When trigonal La4Ag3Au2 (space group P-3m1) is calculated with r²SCAN, the mean net atomic charge of La from Bader analysis is 1.33 e, the mean net atomic charge of Ag from Bader analysis is -0.80 e and the mean net atomic charge of Au from Bader analysis is -1.47 e.

When monoclinic Pt8Al2Si (space group C2/m) is calculated with r²SCAN, the absorption cross section per particle volume (C_abs/V) for a small sphere immersed in water, 400 to 700 nm is 15 μm²/μm³ and the absorption cross section per particle volume (C_abs/V) for a small sphere immersed in water, 700 to 1350 nm is 4.4 μm²/μm³.

We ran r²SCAN on KTP-type CsTiO(AsO4) and found that its mean atoms-in-molecules (AIM) basin volume for Cs is 33.5 Å³, its mean atoms-in-molecules (AIM) basin volume for Ti is 7.1 Å³, its mean atoms-in-molecules (AIM) basin volume for As is 7.7 Å³ and its mean atoms-in-molecules (AIM) basin volume for O is 15.2 Å³.

When orthorhombic Sc4GaTe (space group Pnma) is calculated with r²SCAN, the saturation magnetic polarisation Js is 0.001 T and the spin polarization of the density of states at the Fermi level is -1 %.